{"formula": "the intermediate in the aqueous oxidation of the Si-H bond of Si(OSiH3)3-H (a cluster model of silicon's native oxide) by HOCl", "case": "3 further explicit waters, etchant at 1 mol/L, multistep oxidation; at this point: adduct", "xc": "ωB97M-V/SMD//B3LYP-D4", "Si(central)–H(leaving) Wiberg index": 0.79, "IAO partial charge of the central Si [e]": 1.60, "partial charge on the leaving hydrogen from intrinsic atomic orbital analysis [e]": -0.22}
{"formula": "ZnEt2 adsorbed on bare Cu(111)", "case": "associative (non-dissociative) adsorption at 0.67 nm⁻²", "xc": "r2SCAN+rVV10", "remark": "at best metastable, as a reacted form is lower in r2SCAN+rVV10", "surface deformation energy [eV]": 0.03, "adsorbate distortion energy [eV]": 0.42, "interaction term of the adsorption energy, with adsorbate and surface in their deformed geometries [eV]": -1.64, "non-local van der Waals contribution to the adsorption energy [eV]": -0.53}
{"formula": "amorphous indium gallium zinc oxide with an atomic ratio of In:Ga:Zn = 2:2:1", "case": "In atom (bonded to 5 O; 2.63 Å from the defect) at interstitial H (charge -1; as a hydroxyl; nearest metals In at 2.6 Å, In at 2.6 Å, In at 2.8 Å, Zn at 3.1 Å and In at 3.2 Å)", "xc": "r2SCAN", "remark": "such values missed their lab check, which had only other elements; a learned potential made the glass; metals trap two of the electrons, and in HSE06 such forms are almost never as stable as charge +1; includes a lasting rearrangement of the glass", "C_Q (e²qQ/h) of ¹¹⁵In [MHz]": -148, "asymmetry parameter of the nuclear quadrupole interaction": 0.13}
{"formula": "elementary step Mo(NO)* + * → Mo* + NO* on Mo(321)", "xc": "optB88-vdW//rev-vdW-DF2", "remark": "the same calculation in rev-vdW-DF2 missed its lab check; a ligand is bound by another atom than usual", "E_a from the adsorbed reactant [eV]": 0.62}
{"formula": "gas-phase reaction Al(C2H5)2Cl → AlH(C2H5)Cl + C2H4", "xc": "rev-vdW-DF2//PBE0-D3(BJ)", "remark": "the same calculation in ωB97M-V missed its lab check", "reaction enthalpy at 298 K [kJ mol⁻¹]": 116.9}
{"formula": "ZrCl4 adsorbed on bare Ti(0001)", "case": "coverage 0.84 per nm², intact", "xc": "r2SCAN+rVV10", "remark": "partly dissociated, with a bond stretched by over 18%; may include a change of the slab's magnetic state; the slab's magnetism is unchecked; the slab's magnetism is probably much exaggerated; at best metastable, as a reacted form is lower in r2SCAN+rVV10", "work function shift upon adsorption [eV]": -0.22, "absolute Hirshfeld spin moment of the adsorbate [μ_B]": 0.37}
{"formula": "amorphous SiO2 with 4.1 OH per 100 Å² of surface", "case": "reaction [CHO2]* + HfCl4 → Cl* + [CHO2]HfCl3 at a full inhibitor layer of HCOOH (bound by HCOOH + OH* → CHO2* + H2O; 4.1 per nm²), less one molecule per cell,, surface cell area 1.45 nm²", "xc": "HSE06-D3(BJ)//r2SCAN+rVV10", "remark": "not checked against measurements; an unconfirmed saddle; one patch of a glass that a learned potential made; the slab has a lower form", "apparent activation energy relative to the separated reactants [eV]": -0.31, "surface reaction barrier starting from the adsorbed state [eV]": 0.77}
{"formula": "NiAl", "sg": "Pm-3m", "case": "Cl trapped at a vacancy of Al, Cl next to 8 Ni and 5 Al", "xc": "RPBE on rescaled r2SCAN geometries", "remark": "not checked against measurements; the small cell strains the interstitial, raising its energy; the lone vacancy reconstructs, with one Ni atom moved from its own site to a site of Al", "binding energy of interstitial chlorine to the vacancy excluding ZPE (positive for attraction) [eV]": 3.60, "vacancy trap binding energy for the chlorine interstitial (attraction positive, r2SCAN ZPVE included) [eV]": 3.64}
{"formula": "an isolated pair of neutral H and Ne atoms", "case": "lowest electronic state found, classical scattering by the repulsive part of the potential, by centre-of-mass energy", "xc": "scalar-relativistic ωB97M-V", "remark": "not checked against measurements", "momentum-transport cross section for collisions at 100 eV [Å²]": 0.406, "momentum-transport cross section for collisions at 300 eV [Å²]": 0.170, "momentum-transport cross section for collisions at 1000 eV [Å²]": 0.0476}
{"formula": "the reaction TaF2* → TaF* + F* on N-terminated ε-TaN(10-11)", "xc": "harmonic transition-state theory on optB88-vdW//rev-vdW-DF2", "remark": "the same calculation in rev-vdW-DF2 missed its lab check on barriers", "log10(k_1/s⁻¹), forward step, T = 200 °C": 6.3, "log10(k_1/s⁻¹), forward step, T = 300 °C": 7.5, "log10(k_1/s⁻¹), forward step, T = 400 °C": 8.4, "300 °C reverse rate constant per site at unit coverages, log10(k/s⁻¹)": 5.4}
{"formula": "RhCl2_ad → RhCl_ad + Cl_ad on RhSi(011) (MnP-type, Si-terminated, axes b < a < c)", "xc": "r2SCAN+rVV10//rev-vdW-DF2", "remark": "the same calculation in rev-vdW-DF2 missed its lab check; no saddle was found on the path; the top lies below the separated reactants or products", "E_a along the proposed path (from the adsorbed reactant) [eV]": -0.02}
{"formula": "Ta2C", "sg": "P-3m1, trigonal", "case": "migration of the Ag interstitial", "xc": "RPBE on r2SCAN geometries", "remark": "not checked against measurements; a lower, disordered structure isn't counted", "migration energy in the (001) plane [eV]": 2.64, "upper bound on the 3D migration barrier [eV]": 3.17, "solution energy at the highest saddle point, relative to bulk Ag [eV]": 10.75}
{"formula": "Ia-3 phase of In2O3 with tin incorporated at 1.56% of its indium sites (4.8×10²⁰ dopants per cm³)", "case": "dopants: neutral and periodic, site neighbors: 6 O, lattice: undoped r2SCAN, site symmetry: -3, SOC: off", "xc": "LAK on r2SCAN geometries", "remark": "the same calculation in HSE06 missed its lab check; another form is close in energy, and other methods may prefer it", "calculated doping-induced band gap change between the host-like band edges [eV]": -0.028}
{"formula": "Zn/Nb co-substituted wurtzite GaN with cation-site fractions of 33.3% Zn and 16.7% Nb", "case": "no applied stress, one SQS realization with cell contents Ga24Zn16Nb8N48", "xc": "r2SCAN+rVV10", "V/N_cation [Å3]": 23.93, "axial ratio c/a": 1.597, "mean u parameter": 0.3815}
{"formula": "InGaZnO4", "sg": "P2/m", "case": "Sn on Ga's site next to a vacancy of O, Ga and Zn ordered in rows, charge +1, on the O site with 2 Ga at 1.88 to 2.15 Å and 2 Zn at 1.97 Å, atom: Sn with 4 O at 2.07 to 2.25 Å, part of the defect", "xc": "PBEsol ΔSCF on r2SCAN geometries", "remark": "such values missed their lab check, which had only other elements", "Sn 3d XPS chemical shift vs. Sn on the Ga site (q = +1) [eV]": -0.75}
{"formula": "gas-phase dissociative electron attachment e⁻ + AlMe(O2CH) → AlMe + O2CH⁻", "xc": "ωB97M-V//ωB97X-D3(BJ)", "remark": "not checked against measurements", "thermochemical reaction threshold ΔE(0 K) [eV]": 0.59}